Calculated properties

With r2SCAN, we obtain for La3Zn9Ga2 (space group Immm) a volume-normalized absorption cross section of a small nanosphere in water (400–700 nm) of 16 μm²/μm³ and a volume-normalized absorption cross section of a small nanosphere in water (700–1350 nm) of 4.2 μm²/μm³. With r2SCAN, we obtain for In4AgPt3Sr2 (space group No. 115) a width of the hyperbolic frequency range of 0.00 eV and an average interband contribution to Im(ε) in the 800–2500 nm range of 41. With r2SCAN+rVV10, we obtain for Sb3TeSe6 (space group No. 11) a ΔHf of -0.14 eV/atom. With r2SCAN+U, we obtain for NpZnPb2O6 (space group No. 14) a mean atoms-in-molecules (AIM) basin volume for Pb of 20.2 Å^3, a mean atoms-in-molecules (AIM) basin volume for Zn of 8.9 Å^3, a mean atoms-in-molecules (AIM) basin volume for Np of 13.5 Å^3 and a mean atoms-in-molecules (AIM) basin volume for O of 12.8 Å^3.